{"formula": "h-boron nitride", "sg": "#194", "case": "C_B-C_N pair, at the measured lattice, charge -1, spin 1/2, about C2v symmetry, nucleus: B with 3 N at 1.44 to 1.46 Å, 4.35 Å from the atom with the most spin", "xc": "DD-PBE0 on HSE06 geometries", "isotropic component of the boron-11 hyperfine interaction [MHz]": 1.84, "dipolar hyperfine coupling T of ¹¹B (A∥ = a_iso + 2T) [MHz]": 1.05, "CQ(¹¹B) [MHz]": 3.60, "Voronoi spin population of the atom [electrons]": 0.016}